Calculated properties

Q: What does optB88-vdW give for a neutral missing Ge atom (site 3 of 4) in Ge4 Sn1 (C2/m) (30-atom supercell, Sn-rich conditions) (remark: doubtful: it includes the strain energy of another functional's geometry)?
A: The energy of formation is 1.3 eV.

Q: What does DFT (r2SCAN) give for Co1 F6 Os1 (R-3)?
A: The a-axis length is 5.041 angstrom and the lattice constant c is 13.76 angstrom.

Task: estimate the DFT (r2SCAN) result for Mo3 Ta1 Ti2 (P4mm).
Answer: electronic DOS in a window of about ±0.2 eV centered on the Fermi energy 1.095 states/eV per atom

Task: estimate the DFT (r2SCAN) result for a neutral missing S atom (site 3 of 6) in Cd5 Mg3 S6 Se2 (Cm) (relative to the pure elements, supercell of 32 atoms).
Answer: energy of formation 3.1 eV

Task: estimate the r²SCAN+rVV10 result for Cr3 Ga1 Se8 Ti1 (R3m).
Answer: calculated largest energy gap near the Fermi level 0.291 eV and calculated energy gap between occupied and unoccupied states 0.291 eV

Q: What does HSE06+D3 give for an ultrathin sheet of Ga2 Te5 (Cmc21) (1-layer-thick film)?
A: The ionisation energy is 5.3 eV.

Task: estimate the HSE06+D3 result for an ultrathin sheet of At2 Cd1 (R-3m) (thickness of 2 layers).
Answer: EA 3.8 eV

Q: What does optB86b-vdW give for Co1 Hf1 Si2 Zr1 (100) (I-4m2) (7.6 Å thick layer)?
A: The electronic DOS in a window of about ±0.2 eV centered on the Fermi energy is 0.951 states/eV per atom, the spin polarization near E_F is -1.50 % and the maximum local spin moment is 0.042 μB.

Task: estimate the DFT (r2SCAN) result for Ir4 Ru1 (I4/m).
Answer: a-axis length 6.070 angstrom, lattice constant c 3.837 angstrom, density 20.44 g/cm3, mean nearest-neighbour distance 2.701 angstrom and average distance d_avg from Ru to the 12 nearest atoms 2.711 angstrom

Task: estimate the r²SCAN+rVV10 result for a neutral missing Al atom in Al1 Co2 Ge1 (P4/mmm) (simulation box of 32 atoms).
Answer: electronic DOS in a window of about ±0.4 eV centered on the Fermi energy 0.448 states/eV per atom

Task: estimate the rev-vdW-DF2 result for the (110) surface of MoRh4 (I4/m) (12.8 Å film) (remark: doubtful: it includes the strain energy of another functional's geometry).
Answer: surface energy γ 2.9 J/m^2

Q: What does DFT (r2SCAN) give for Co1 Fe4 Ni1 Sn6 (Immm) (remark: doubtful)?
A: The transverse elastic wave velocity in the polycrystal is 2.301 km s⁻¹ and the elastic Debye temperature θ_D is 291.0 K.

Task: estimate the AM05 result for Rh5Co (P-3m1).
Answer: net spin moment 0.3 μ_B/atom

Q: What does LAK give for Ge2 Si3 (110) (C2/c) (9.4 Å slab, dangling bonds saturated with H)?
A: The ionisation energy is 5.0 eV.

Task: estimate the GAM result for S1 Se3 Te1 Zn5 (11-20) (R3m) (8.0 Å thick layer).
Answer: ionisation energy 5.5 eV

Task: estimate the SevenNet-0 (machine-learned potential) result for a neutral As vacancy in Al4P3As (Amm2) (32-atom cell, from the pure elements).
Answer: energy of formation 3.5 eV